Benchmark for pyrite RuS2 (Pa-3)

Band gap. Calculations give 1.88 eV with HSE06+D3 and 1.76 eV with QSGW with the vertex. Measurements give 1.4 eV and 1.38 eV.

Formation energy. Calculations give -0.915 eV/atom with HSE06+D3. In the lab it is -197 kJ/mol, or -0.681 eV/atom (formation enthalpy, single crystal), -47 kcal/mol, or -0.679 eV/atom (formation enthalpy, 298 K) and -49.2 kcal/mol, or -0.711 eV/atom (formation enthalpy, 298 K).